Simulation summary

1. vapor-phase oxidative addition (OA) step RhCl3 + HBr → RhHBrCl3: ωB97X-D3(BJ) (remark: a species has a lower, rearranged form) Br-H distance (broken bond, in the product) 2.90 Å, Br-H Mayer bond order (broken bond, in the product) 0.00, Rh-Br distance (new bond in the product) 2.46 Å, Rh-Br Mayer bond order (new bond in the product) 0.62, Rh-H distance (new bond in the product) 1.48 Å, Rh-H Mayer bond order (new bond in the product) 0.92